First-principles data

With r2SCAN+rVV10, we obtain for (Be_Mg)_6 in wurtzite MgO, 16-f.u. cell (one quasi-random realization, no residual stress) (remark: not checked against measurements; the rock-salt cell is probably only metastable; the rock-salt cell is far from its ideal form; the wurtzite cell's phonons weren't tested) an energy difference from the rocksalt polymorph of -56.9 meV per formula unit.